Simulation summary

- (001)-oriented orthorhombic Ti5VIr6 surface [Immm], 18.2 Å film: MS1 work function 4.58 eV